{"compound": "GeSbTe3", "space_group": "P2_1/m, monoclinic", "system": "2D form, 2 layers", "method": "r2SCAN meta-GGA", "electron work function [eV]": 5.0}
{"compound": "Ga2Ni2Sr", "system": "(101) slab, about 12 Å thick (on the ordered crystal's own axes), with In for the outermost Ga", "method": "MS-PBEl", "electron work function [eV]": 3.9}
{"compound": "(100) ZrScMg surface", "space_group": "P4/nmm, tetragonal", "system": "8.0 Å film", "method": "TASK", "electron work function [eV]": 2.8}
{"compound": "(10-10) AuYbSb surface", "space_group": "P6_3mc, hexagonal", "system": "4.0 Å film", "method": "r²SCAN+D4+SOC", "electron work function [eV]": 3.9}
{"compound": "Sc2Pt2Ga", "space_group": "Immm", "system": "(100) surface, 6.3 Å film", "method": "r2SCAN meta-GGA", "electron work function [eV]": 4.1}
{"compound": "(10-10) AlInAg2Sc4 surface", "space_group": "R-3m, rhombohedral", "system": "5.6 Å film", "method": "r²SCAN+D3(BJ)-ATM", "electron work function [eV]": 3.7}
{"compound": "(100) GaZnAu2Sr surface", "space_group": "I-4m2, tetragonal", "system": "12.9 Å film", "method": "DFT (PBEsol)", "electron work function [eV]": 3.7}
{"compound": "(110) YMg3Ca2 surface", "space_group": "P4/mmm, tetragonal", "system": "8.1 Å film", "method": "HSE06 hybrid DFT", "electron work function [eV]": 3.3}
{"compound": "Ni5Si2", "space_group": "Cccm", "system": "(110) surface, 10.0 Å film", "method": "HSE06 hybrid DFT", "electron work function [eV]": 4.8}
{"compound": "(110) CoFe2 surface", "space_group": "I4/mmm, tetragonal", "system": "5.9 Å film", "method": "r2SCAN meta-GGA", "electron work function [eV]": 4.9}
{"compound": "(10-10) Au2NiMg4 surface", "space_group": "R-3m, rhombohedral", "system": "5.2 Å film", "method": "HSE06 hybrid DFT", "electron work function [eV]": 3.7}
{"compound": "(110) GaRu2V2 surface", "space_group": "Cmcm, orthorhombic", "system": "8.9 Å film", "method": "r2SCAN meta-GGA", "electron work function [eV]": 3.8}
{"compound": "(110) AgPd4Ca5 surface", "space_group": "P4/mmm, tetragonal", "system": "7.4 Å film", "method": "DFT (PBEsol)", "electron work function [eV]": 3.3}
{"compound": "(110) AlInZr2 surface", "space_group": "Pmmm, orthorhombic", "system": "10.0 Å film", "method": "HSE06 hybrid DFT", "electron work function [eV]": 4.2}
{"compound": "Pd3AsSe", "space_group": "C2/m", "system": "(100) surface, 15.3 Å film", "method": "HSEsol", "electron work function [eV]": 5.0}
{"compound": "ScSe (scandium monoselenide)", "space_group": "P6_3/mmc, hexagonal", "system": "(11-20) slab, 3.7 Å film", "method": "vdW-DF-cx", "electron work function [eV]": 3.9}
{"compound": "HfPd2Au6", "system": "(100) film, about 12 Å thick (on the ordered crystal's own axes), with Cu for the outermost Au", "method": "HSE06 hybrid DFT", "electron work function [eV]": 4.4}
{"compound": "(100) BiSnIn surface", "space_group": "I4mm, tetragonal", "system": "7.2 Å film", "method": "SOGGA", "electron work function [eV]": 3.8}
{"compound": "Sc5Al3", "space_group": "P4/mmm", "system": "(110) surface, 4.4 Å film", "method": "HSE06 hybrid DFT", "electron work function [eV]": 3.4}
{"compound": "(010) PdTeSe surface", "space_group": "P2_1/m, monoclinic", "system": "7.8 Å film", "method": "HSE12s", "electron work function [eV]": 4.8}
{"compound": "(110) InAu5Ca4 surface", "space_group": "P4/mmm, tetragonal", "system": "5.0 Å film", "method": "HSE06 hybrid DFT", "electron work function [eV]": 2.9}
{"compound": "(100) Mo2V5 surface", "space_group": "C2/m, monoclinic", "system": "9.0 Å film", "method": "DFT-LDA", "electron work function [eV]": 4.2}
{"compound": "MgYAuCu", "system": "(110) film, about 7 Å thick, with Pd for the outermost Au", "method": "HSE06 hybrid DFT", "remark": "doubtful", "electron work function [eV]": 3.2}
{"compound": "Al4MoTi", "system": "(001) slab, about 12 Å thick ({001} on the underlying tetragonal axes), with Cu for the outermost Ti", "method": "MS1", "electron work function [eV]": 4.6}